The ligand transfer F* + B(CH3)3 → CH3* + BF(CH3)2, which hands CH3 to the added Zr atom (originally bonded to 6 F) on β-ZrF4(100) + 1 ZrF4 unit (periodic surface cell, 1.54 nm² in area) was studied in r2SCAN+rVV10, where its r(C–Zr) for the newly formed bond, product equals 2.20 angstrom.